Calculated properties

compound	system	method	remark	result
4H-SiC(0001), with one H on each top Si atom	reaction Mo(CO)6 → Mo(CO)5* + CO, 0.98 nm² cell, gas at 10 Pa	transition-state theory on HSE06-D3(BJ)//r2SCAN+rVV10	r2SCAN+rVV10 missed its lab check on sticking probabilities; on the hexagonally stacked one of this polytype's two terraces; the saddle may be that of another motion	Arrhenius parameter Ea for the rate constant from the adsorbed state at 250 °C 1.46 eV; log10 of the surface reaction rate constant relative to the adsorbed state, k in s⁻¹, T = 250 °C -0.2; base-10 logarithm of the reverse rate coefficient in s⁻¹ at 250 °C 5.9; log10 of the reaction probability at 250 °C -13.5
surface step NH₃* + O* → NH₂* + OH* on an Rh(111) slab carrying 9.9 preadsorbed O atoms per nm²	simulation cell of 1.01 nm² in the surface plane	optB88-vdW//rev-vdW-DF2	the same calculation in rev-vdW-DF2 missed its lab check on clean surfaces' barriers; the layer rearranges into a higher form than its reference, and a lower one may exist; the search may have missed a lower arrangement of the layer	Ea relative to separately adsorbed reactants 1.32 eV; reverse activation barrier from the separately adsorbed products 0.64 eV; change in transition-state energy from the clean surface, with both energies relative to the gas 1.62 eV
amorphous Ga-Zn oxide (Ga:Zn = 1:2)	O atom (bonded to 1 Ga and 3 Zn; 3.26 Å from the defect) at an O vacancy holding two H (charge +2; as one H on metal and a hydroxyl; the missing O was bonded to 2 Ga and 1 Zn; nearest metals Ga at 1.8 Å, Ga at 1.9 Å, Zn at 2.3 Å, Zn at 2.7 Å and Zn at 3.6 Å)	DFT-r2SCAN	such values missed their lab check; a learned potential made the glass	oxygen-17 quadrupolar coupling C_Q 1.82 MHz; asymmetry parameter η of the electric field gradient tensor 0.84
Ru(acac)3 adsorbed on bare W(110)	coverage 0.67 per nm², reacted: split into RuC10H14O4 (on W) and C5H7O2 (on W), 2 Ru-O bonds opened	r2SCAN+rVV10	this method missed its lab check; other products may be lower	ΔE_ads, reactive, from the gas phase (exothermic < 0) -7.27 eV
the aqueous cleavage of the Si-B bond of Si(OH)3-BH3⁻ (a cluster model of boron-doped silicon) by OH⁻	3 further explicit waters, etchant at 1 mol/L, dissociative path	ωB97M-V/SMD//B3LYP-D4	this method missed its lab check; continuum solvation is poor at so high a charge	reactant complex (RC) electronic energy relative to infinitely separated reactants -49.8 kJ mol⁻¹; electronic energy of the first transition state relative to the separated reactants (Si-B breaks and 2 H transfers) 72.2 kJ/mol; electronic energy of the intermediate relative to the separated reactants (with the bond broken and nothing in its place) -36.2 kJ/mol; electronic energy of the second transition state (formation of the Si–O bond) with respect to the isolated reactants -7.1 kJ mol⁻¹; electronic energy of the post-reaction complex with respect to the separated reactants -176.5 kJ mol⁻¹
amorphous Al2O3 with 7.2 OH per nm²	C atom (bonded to O and 3 C) of intact adsorbed tBuOH, coverage 0.90 per nm²	HSE06 ΔSCF on r2SCAN+rVV10 geometries	one small patch, and a learned potential made the glass; the surface is metastable, as it has a lower form	binding energy Eb of the carbon 1s level with respect to the vacuum level of the surface without adsorbates (calibrated to one measured line) 292.96 eV
InGaZnO₄ in a low-density amorphous state at 5.24 g/cm³	Zn atom (neighbours O at 1.95, 1.99 and 2.03 Å; H at 1.65 Å; nearest metal Ga at 2.74 Å; 1.65 Å from the defect) at an O vacancy holding one H (charge -1; as H on metal; the missing O was bonded to 2 Ga and 1 Zn; nearest metals Ga at 1.4 Å, Ga at 1.4 Å, Zn at 1.9 Å, Ga at 3.8 Å and In at 3.8 Å)	r2SCAN ΔSCF	not checked against measurements; a learned potential made the glass; metals trap two of the electrons, and in HSE06 such forms are almost never as stable as charge +1; without the cell's charged background, about 0.2 eV higher per unit of positive charge	Zn 2p core-level shift (CLS) from the mean Zn binding energy in the pristine film 0.03 eV
rhodium–lanthanum neutral-atom pair in isolation	state: lowest found, energy reference: free atoms	scalar-relativistic r2SCAN	not checked against measurements; r2SCAN's free La atom has a configuration that isn't the lowest in CCSD(T)	pair interaction energy at an interatomic distance of 1.8 Å -2.959 eV; pair interaction energy at an interatomic distance of 2 Å -5.717 eV
Al substituting for Co at the coincidence interface of Si-terminated CoSi2(111) with β-Si3N4(0001)	one solute atom per 0.49 nm², matched at 4:1 surface cells, rotated by 0°, Si3N4 strained by -1.2% and -1.2%	DFT-r2SCAN	this method missed its lab check; an idealized interface, with no sites tried inside the Si3N4; the fracture surfaces are metastable	Rice-Wang change in work of separation per solute atom, solute on the CoSi₂ fracture surface (negative if embrittling) -0.43 eV; change in interfacial work of separation ΔW_sep per area, solute on the CoSi₂ side after fracture -0.14 J/m^2
unsupported (201) nanosheet comprising 8 cationic layers of antipolar Pbca-ZrO₂	hkl in the 10.1 × 5.3 × 5.1 Å cell setting, 3 H₂O/75 Å² adsorbed on each face	PBEsol on r2SCAN+rVV10 geometries	the same calculation in r2SCAN+rVV10 missed its lab check	surface formation energy (mean of both faces, relative to the crystal and free H2O at 0 K) 0.4 J/m^2; E_ads per H₂O on the clean slab (negative if exothermic) -1.589 eV
an O vacancy with added NH near the interface of amorphous SiO2 on amorphous InGaZnO4 (model 2)	0.4 Å into the amorphous SiO2 from interface 1	HISS	one site in one model; shallow levels aren't counted	lowest-formation-energy charge state across the whole amorphous InGaZnO₄ band gap 0.00 e
a-SiO₂ (4.1 OH/nm²)	reaction [C4H9O3P]H* + HfCp2Me2 → [C4H9O3P]Hf(C5H5)2Me* + CH4 (HfCp2Me2 = bis(cyclopentadienyl)dimethylhafnium) at a full inhibitor layer of butylphosphonic acid (bound by BuPO3H2 + OH* → PC4H10O3* + H2O; 3.4 per nm²), lateral cell area: 1.45 nm²	r2SCAN+rVV10	not checked against measurements; one patch of a glass that a learned potential made; the slab has a lower form	ΔETS (vs. separated reactants) -0.14 eV; energy barrier with respect to the adsorbed state 0.70 eV; ΔEr for forming the adsorbed products from the non-interacting reactants -2.02 eV; reaction energy from the separated reactants to the separated products -2.11 eV